interstitial hydrogen near the interfaces of SiO₂ on the polar basal faces of 4H-SiC, 2.0 Å into the amorphous SiO2 from interface 2, the C face, (000-1), of 4H-SiC against SiO2, bonded to 1 O at charge +1, bonded to 1 C at charge -1 by hybrid DFT (HSE06) (remark: one site in one model; shallow levels aren't counted; its depth differs with its charge) -> most stable defect charge state at the valence-band edge of 4H-SiC 1 e, thermodynamically stable charge state with the Fermi level at the 4H-SiC CBM -1 e